DFT results

Formula & Case & Method & Remark & Result \\
\hline
Be-substituted rocksalt MgO (2 Be_Mg per 16-f.u. cell) & (001) epilayer with -2% biaxial strain, single SQS realization, P1 symmetry, pseudocubic lattice constants a ≤ b & LDA & not checked against measurements; includes local shifts around the defects & avg. Mg polar shift ∥ a 0.018 Å; mean Mg polar displacement ⟨u$_{b}$⟩ 0.005 Å; mean Mg polar displacement ⟨u$_{c}$⟩ 0.031 Å; ionic polarization calculated from formal charges 17.9 μC/cm² \\
O vacancy with added N near the amorphous Al$_{2}$O$_{3}$/amorphous InGaZnO$_{4}$ interface & z = 1.4 Å into amorphous Al$_{2}$O$_{3}$, with z = 0 at interface 2 & HISS & one site in one model; a nearby site is lower; a lower state of another sort isn't counted; a lower structure may be missing; includes a wider rearrangement of the stack; not checked against measurements & E$_{b}$(N) at E$_{F}$ = E$_{V}$ of a-InGaZnO$_{4}$ (vs. free N atom, E$_{b}$ > 0 means bound) 2.96 eV \\
the reaction HCOOH* → CHOH* + O* on Mo(110) precovered with 5.3 Cl per nm² & 1.12 nm² cell & harmonic transition-state theory on optB88-vdW//rev-vdW-DF2 & the same calculation in rev-vdW-DF2 missed its lab check on clean surfaces' barriers; the barrier may be too high, as the path starts above the reactants' lowest state; the layer rearranges into a higher form than its reference, and a lower one may exist; any barrier to entering the layer is left out & log10(reaction probability per collision from the gas) at 300 °C, site blocking by the layer ignored 0.0 \\
otherwise H-covered diamond(001)-2×1 & reaction Cl* + H* → HCl(g) (recombinative desorption) at the two atoms of one dimer (C-Cl and C-H), in-plane supercell area 1.01 nm² & r²SCAN+rVV10 & the saddle covers only part of the step & QTAIM (Bader) charge of the reacting H atom at the transition state 0.20 e; QTAIM (Bader) charge of the reacting Cl atom at the transition state -0.69 e \\
fluorinated silicate glass (SiOF) containing 7 at.% F (Si$_{36}$F$_{8}$O$_{68}$ cell) & one Kr atom, most stable site in a single supercell, center 3.35 Å from the nearest unperturbed host atom, shortest guest–host distance d(Kr–F) = 3.39 Å, static & r²SCAN+rVV10 & the glass is a bond-switching model & highest harmonic vibrational wavenumber of the guest in the rigid glass 40 cm⁻¹; 2nd highest harmonic frequency of the guest (host atoms fixed) 20 cm⁻¹ \\
an antiparallel bilayer of boron phosphide on MoS2 in AbA Ac stacking & sites lettered from the bottom, anions in capitals, strained to a common lattice & LDA & not checked against measurements & energy relative to AbA Ba stacking 23.36 meV per unit cell; interlayer distance between facing atomic planes 3.599 Å; electrostatic potential of the top vacuum region relative to the bottom one 160.1 mV \\
breaking of the Si–H bond in SiHF$_{2}$-H by aqueous HF$_{2}$⁻ & 1 M etchant, 3 more waters treated explicitly, associative channel & ωB97M-V/C-PCM//B3LYP-D4 & this method missed its lab check; in ωB97M-V/SMD it lies below a neighboring minimum, so is no barrier from that side & Gibbs free energy ΔG at 25 °C of the second transition state, in which the Si–F bond forms and hydrogen is transferred, referenced to infinitely separated reactants 23.6 kJ mol⁻¹ \\
single gas-phase pair of neutral Ti and Pd atoms & pair potential normalized to the Coulomb repulsion of the bare nuclei, lowest electronic state obtained & scalar-relativistic r²SCAN & not checked against measurements & interatomic screening function at 0.25 Å separation 0.178; interatomic screening function at 0.3 Å separation 0.141; interatomic screening function at 0.35 Å separation 0.110; interatomic screening function at 0.4 Å separation 0.0879; interatomic screening function at 0.45 Å separation 0.0713; interatomic screening function at 0.5 Å separation 0.0584 \\